Calculations on the arsenic-vacancy–hydrogen complex near the interface of Al2O3-capped cation-terminated In0.5Ga0.5As(001) (7.9 Å inside In0.5Ga0.5As from interface 1, the cation-terminated top In0.5Ga0.5As (001) surface capped by Al2O3) with HISS (remark: one site in one model; shallow levels aren't counted) yield a thermodynamically stable charge state for E_F at the In0.5Ga0.5As valence band maximum of 2 e and a stable charge state at the CBM of In0.5Ga0.5As of 0.00 e.